DFT results

reaction HCOOH* → HCO* + OH* on Ru(0001) precovered with 3.1 Me-amd per nm², 1.59 nm² cell, Me-amd: N,N'-dimethylacetamidinate | harmonic transition-state theory on r²SCAN+rVV10//rev-vdW-DF2 (remark: the same calculation in rev-vdW-DF2 missed its lab check on clean surfaces' barriers; an adsorbed state may be short-lived) | log10(k_rev/s⁻¹) at 300 °C, per site at unit coverages: 1.8